First-principles data

When ordered Al$_{0.75}$In$_{0.25}$ [I4/mmm] (-2% biaxial strain in the (001) plane) is calculated with DFT-PBEsol (remark: doubtful: the k-mesh, or the interpolation on it, may be too coarse), the unit-cell parameter c is 8.632 Å, the theoretical density is 4.381 g/cc, the mean distance to the closest neighbouring atom is 2.932 Å, the shortest Al–neighbor distance in the first coordination shell is 2.932 Å, the largest Al–ligand distance in the first coordination shell is 2.992 Å and the lattice strain perpendicular to the (001) planes is 3.647 %.